| Crystal | Space group | System | observed | Theory | Remark | Calculated energy band gap [eV] |
|---|---|---|---|---|---|---|
| (100)-oriented tetragonal Si₃Ge₂Sn surface | No. 119 | H-terminated 8.0 Å slab | - | MS-B86bl | - | 1.02 |
| (100)-oriented orthorhombic Y₂Se₂Te surface | No. 71 | d_slab = 8.4 Å | - | GW (G0W0 from PBEsol) | - | 2.79 |
| tetragonal Zr₄NiBi₂ intermetallic | No. 140 | (101) surface plane, d_slab = 9.2 Å | - | r2SCAN+rVV10 | - | 0.00 |
| Rh2In3 | P-3m1 | - | - | HSEsol | - | 0.00 |
| rhombohedral Mg₂Rh₃Ge₂ (magnesium rhodium germanide) | No. 166 | (101̄1) surface plane, d_slab = 7.2 Å | - | r2SCAN+SOC | - | 0.00 |
| orthorhombic SrMgSi (strontium magnesium silicide) | No. 62 | (100) surface plane, d_slab = 3.9 Å | - | HSE06 | - | 0.00 |
| elpasolite Cs₂NaUCl₆ | - | - | - | HSE06 | - | 2.81 |
| Hg4S3Te | Pm | - | - | HISS | - | 0.28 |
| orthorhombic MgPb₂Sn₂Se₅ (magnesium lead tin selenide) | No. 44 | - | - | HSEsol | - | 0.36 |
| trigonal Pb₄Hg₄Se₇S | No. 156 | - | - | HSE06 | - | 1.02 |
| orthorhombic YScAg₄ intermetallic | No. 65 | (100) surface plane, d_slab = 10.2 Å | - | HISS | - | 0.00 |
| (010)-oriented monoclinic Ag₂SiTe₃ surface | No. 14 | d_slab = 10.9 Å | - | HSE06 | - | 1.47 |
| HfZrTiS3Se3 | R3 | - | - | CAM-B3LYP | - | 3.55 |
| tetragonal MgZnTe₂ (magnesium zinc telluride) | No. 122 | (110) surface plane, d_slab = 6.7 Å | - | HSE06 | - | 2.75 |
| tetragonal TaCo₄Al₃ intermetallic | No. 139 | (100) surface plane, d_slab = 8.2 Å | - | r2SCAN+rVV10 | - | 0.00 |
| Cr2B | I4/mcm | - | band gap 0 eV (tetragonal, metallic, no gap) | HSE06 | - | 0.00 |
| monoclinic InAlSe₃ (indium aluminum selenide) | No. 9 | - | - | SCAN | - | 1.67 |
| WMoSSe3 | P21/m | sheet, 4 layers | - | r2SCAN+D3(BJ)-ATM | - | 1.15 |
| tetragonal BaIr₂GaSn intermetallic | No. 129 | (100) surface plane, d_slab = 4.4 Å | - | HSE06 | - | 0.00 |
| Ta5WCo4 | P4/mmm | - | - | PBEsol | - | 0.00 |
| W2Co2NiRh | C2 | - | - | BEEF-vdW | - | 0.00 |
| monoclinic CaMg₂Zn₉ intermetallic | No. 12 | - | - | HSEsol | - | 0.00 |
| tetragonal Sr₂MnTeO₆ | No. 87 | - | - | optPBE-vdW | not the ground state | 0.22 |
| La6AlSb2 | P-62m | (10-10) surface, 7.3 Å film | - | r2SCAN+D3(BJ) | - | 0.00 |